- Ta2RhIrSn2 (Pm, #6): r2SCAN electron mass (at 3° from [10−1]) 0.32 m_e, electron mass (across that direction) 0.31 m_e
- TlZnCrF6 (P312): r²SCAN+U electron mass (in the ab plane) 2.8 m_e, electron mass (along c) 2.1 m_e